Simulation summary

Hf$_5$Zr$_3$Ti in P$\bar{6}$2m by linear response in PBEsol, with spin-orbit coupling => electron-phonon coupling constant λ including spin-orbit coupling 0.48
Nb$_6$Bi in P4/nmm by linear response in PBEsol, with spin-orbit coupling => electron-phonon coupling constant λ including spin-orbit coupling 1.03